one adsorbed magnesium atom at a step with a triangular microfacet (B type) on the (111) surface of iridium by RPBE (remark: the same calculation in r2SCAN+rVV10 missed its lab check on barriers) => hopping barrier on the upper terrace 0.120 eV, hopping barrier along the step's foot 0.257 eV, barrier for descending the step by a hop, from its upper edge 0.355 eV, Ehrlich-Schwoebel barrier by a hop (descent saddle less terrace saddle) 0.280 eV
one adsorbed magnesium atom at a step with a triangular microfacet (B type) on the (111) surface of gold by RPBE (remark: the same calculation in r2SCAN+rVV10 missed its lab check on barriers) => hopping barrier on the upper terrace 0.099 eV, hopping barrier along the step's foot 0.165 eV, barrier for descending the step by a hop, from its upper edge 0.258 eV, Ehrlich-Schwoebel barrier by a hop (descent saddle less terrace saddle) 0.196 eV, barrier for descending the step by exchange, from its upper edge 0.017 eV, Ehrlich-Schwoebel barrier by exchange (descent saddle less terrace saddle) -0.046 eV
one adsorbed tungsten atom at a step with a triangular microfacet (B type) on the (0001) surface of rhenium by PBEsol (remark: the same calculation in r2SCAN+rVV10 missed its lab check on barriers) => hopping barrier on the upper terrace 0.399 eV, hopping barrier along the step's foot 0.454 eV, barrier for descending the step by a hop, from its upper edge 1.688 eV, Ehrlich-Schwoebel barrier by a hop (descent saddle less terrace saddle) 1.322 eV, barrier for descending the step by exchange, from its upper edge 0.855 eV, Ehrlich-Schwoebel barrier by exchange (descent saddle less terrace saddle) 0.489 eV
one adsorbed zinc atom at a step with a triangular microfacet (B type) on the (111) surface of rhodium by RPBE (remark: the same calculation in r2SCAN+rVV10 missed its lab check on barriers) => hopping barrier on the upper terrace 0.087 eV, hopping barrier along the step's foot 0.282 eV, barrier for descending the step by a hop, from its upper edge 0.299 eV, Ehrlich-Schwoebel barrier by a hop (descent saddle less terrace saddle) 0.218 eV, barrier for descending the step by exchange, from its upper edge 0.622 eV, Ehrlich-Schwoebel barrier by exchange (descent saddle less terrace saddle) 0.541 eV
single zirconium adatom at an A-type step, with its square microfacet, on Os(0001) by PBEsol (remark: the same calculation in r2SCAN+rVV10 missed its lab check on barriers) => hopping barrier on the upper terrace 0.385 eV, hopping barrier along the step's foot 0.731 eV, barrier for descending the step by a hop, from its upper edge 0.742 eV, Ehrlich-Schwoebel barrier by a hop (descent saddle less terrace saddle) 0.727 eV, barrier for descending the step by exchange, from its upper edge 1.033 eV, Ehrlich-Schwoebel barrier by exchange (descent saddle less terrace saddle) 1.018 eV
single platinum adatom at an A-type step, with its square microfacet, on Ti(0001) by RPBE (remark: the same calculation in r2SCAN+rVV10 missed its lab check on barriers) => hopping barrier on the upper terrace 0.246 eV, hopping barrier along the step's foot 0.392 eV, barrier for descending the step by a hop, from its upper edge 1.167 eV, Ehrlich-Schwoebel barrier by a hop (descent saddle less terrace saddle) 0.908 eV, barrier for descending the step by exchange, from its upper edge 0.629 eV, Ehrlich-Schwoebel barrier by exchange (descent saddle less terrace saddle) 0.370 eV
one adsorbed gold atom at a step with a triangular microfacet (B type) on the (0001) surface of magnesium by RPBE (remark: the same calculation in r2SCAN+rVV10 missed its lab check on barriers; the adatom is metastable, as it's lower once it enters or rearranges the surface) => hopping barrier on the upper terrace 0.059 eV, hopping barrier along the step's foot 0.287 eV, barrier for descending the step by a hop, from its upper edge 0.215 eV, Ehrlich-Schwoebel barrier by a hop (descent saddle less terrace saddle) 0.039 eV, barrier for descending the step by exchange, from its upper edge 0.055 eV, Ehrlich-Schwoebel barrier by exchange (descent saddle less terrace saddle) -0.122 eV